Ni3Pt2O7 [P-1] was studied in r2SCAN, where its computed min. direct gap equals 1.19 eV.

Co2Ni [Immm] was studied in PBEsol+DMFT at 600 K with a fixed double counting, paramagnetic, where its Eg (DMFT, paramagnetic) equals 0.0 eV, its mass renormalisation factor within DMFT equals 2.20, its linear specific-heat coefficient γ (DMFT, per f.u.) equals 47.7 mJ/(mol K²), its maximum instantaneous local moment along a single axis (DMFT) equals 1.63 μB and its maximum persistent local moment μ_loc (one Cartesian component, paramagnetic DMFT) equals 0.80 μB.

Sb2SeBr [R-3m] was studied in r2SCAN+D4, where its V/N equals 31.6 Å³/atom.

Within r2SCAN, Mg2Os2O7 [I4_122] is found to have a largest atomic magnetic moment of 0.98 μB, a μ0M of 0.00 T and a ferromagnetic stabilization energy relative to the lowest competing magnetic order of -193 meV per magnetic atom.

Within r2SCAN with spin-orbit coupling, self-consistent, W2Fe6C [Pmmm] is found to have a MCA constant K from self-consistent r2SCAN calculations of 3.90 MJ/m³ and a MAE per magnetic atom (r2SCAN, self-consistent) of 0.439 meV.

Within revTPSS, FeCoB [P4/mbm] is found to have a largest atomic magnetic moment of 1.99 μB, a μ0M of 1.41 T, a Fermi-level spin polarization magnitude of 44 % and a ferromagnetic stabilization energy relative to the lowest competing magnetic order of 43 meV per magnetic atom.

MnNi2(102) [I4/mmm] was studied in r2SCAN, where its work function equals 4.63 eV.

Within r2SCAN+rVV10, Cu3InAlBi3 [P1] is found to have a V/N of 22.0 Å³/atom.